Simulation summary

Crystal; Symmetry; System; Method; Remark; Result
cubic elemental silicon; Ia-3; C at a substitutional site, 1-in-64 replacement; N12; doubtful: the cells may differ in a second way, such as a distortion that only some of them made, so their differences needn't come from the stated change; substitution energy 0.46 eV
kesterite CZGeS; -; Ni incorporated on the Cu sublattice (site 2 of 2), doped with 12.5% nickel; r2SCAN+rVV10; -; "net μ_spin per cell 1 μ_B; maximum site-projected spin moment 0.882 μ_B"
Mg2YAu2; I4/mmm; (100) surface, 8.1 Å film; WC; -; vacuum work function 3.20 eV
Ta3TiRu2Rh2Co4Al4; Fmm2; -; PBEsol; -; "N(E) within ~0.4 eV of E_F 0.696 states/eV per atom; spin polarisation in the vicinity of the Fermi level 19.41 %; maximum site-projected spin moment 0.730 μ_B; E_mix (ref. Ti2RuRhCo2Al2 and Ta2RuRhCo2Al2, both P-4m2) 0.326 meV/atom"
orthorhombic BiIn2Au2; Cmc21; (100)-oriented surface, t_film = 6.4 Å; r2SCAN+SOC; -; calculated band gap E_g 0.00 eV
Pt3Ni4; R-3m; -; PBEsol; -; "second-order elastic constant C13 156.1 GPa; second-order elastic constant C33 377.1 GPa; second-order elastic constant C44 51.73 GPa; maximum site-projected spin moment 0.705 μ_B; VRH Poisson's ratio 0.347; polycrystalline P-wave velocity 4.855 km/s"
orthorhombic Pd2W; Immm; -; PBEsol; without LO-TO splitting; highest-frequency Γ mode without LO–TO splitting 228 cm-1
monoclinic Sn2Au2Sr; P21/m; -; HSEsol; doubtful; N(E) within ~0.2 eV of E_F 0.386 states/eV per atom
orthorhombic Au3Pd13; Amm2; Fe incorporated on the Pd sublattice (site 1 of 7), 1-in-26 replacement; PBEsol; -; "N(E) within ~0.4 eV of E_F 1.336 states/eV per atom; spin polarisation in the vicinity of the Fermi level -11.16 %; maximum site-projected spin moment 3.404 μ_B"
tetragonal Al2Ga2InN5; I4mm; (110)-oriented surface, t_film = 4.3 Å; HSE06; -; surface energy σ 0.95 J/m2
tetragonal AlZn; P4/mmm; Mg incorporated on the Zn sublattice, 1-in-16 replacement; PBEsol; -; substitution energy 0.04 eV
orthorhombic Cu3Pt; Fmmm; -; EAM (force field); -; bulk modulus B 161 GPa
NaSr2RuO6; P21/c; neutral Sr-on-Na antisite, 40-atom cell; HSE06; -; "calculated energy of the lowest unoccupied state relative to the highest occupied state 0.447 eV; net μ_spin per cell 5 μ_B; maximum site-projected spin moment 1.125 μ_B"
hexagonal platinum disulphide; P63mc; nanosheet, 2-layer; MS2; doubtful; ionization potential 6.10 eV
monoclinic In5Ag4; C2/m; (100)-oriented surface, t_film = 5.0 Å; PBEsol; -; surface energy σ 0.73 J/m2
La5Ag2Zn; I4/mcm; neutral La-on-Ag antisite, 32-atom cell, from the pure elements; r2SCAN+SOC; -; defect formation enthalpy ΔH_f 0.71 eV
tetragonal Cu4Pd5V; P4/mmm; (110)-oriented surface, t_film = 8.5 Å; r2SCAN; -; "average nearest-neighbor distance ⟨d_NN⟩ 2.548 Å; height difference between the highest and lowest nuclei in the film 6.675 Å; minimum nearest-neighbour distance 2.500 Å"
orthorhombic LuSBr; Pmmn; P incorporated on the S sublattice, 1-in-8 replacement; r2SCAN+D3(BJ); -; substitution energy 3.51 eV
In4Ga3Sb7; Cm; neutral Ga vacancy (site 1 of 3), 42-atom cell, from the pure elements; MACE-MPA-0 (machine-learned potential); -; defect formation enthalpy ΔH_f 1.58 eV
Ge6Si3C; I-4m2; N substituting for C, 1 in 5; HSE06; -; substitution energy -0.13 eV
monoclinic NbTa11; C2/m; neutral vacant Ta site (site 2 of 5), 36-atom supercell, Ta-rich conditions; r2SCAN+SOC; doubtful: it includes the strain energy of another functional's geometry; defect formation enthalpy ΔH_f 3.19 eV
hexagonal In3AuCa3Ge2; P-62m; (10-10)-oriented surface, t_film = 19.0 Å; optB88-vdW; doubtful: it includes the strain energy of another functional's geometry; surface energy σ 0.87 J/m2
hexagonal Ru2SrO6; P63/mcm; (10-11)-oriented surface, t_film = 4.1 Å; r2SCAN; -; surface energy σ 0.76 J/m2
ScTi2N2; Immm; (010) surface, 8.2 Å film; MS1; -; N(E) within ~0.2 eV of E_F 0.586 states/eV per atom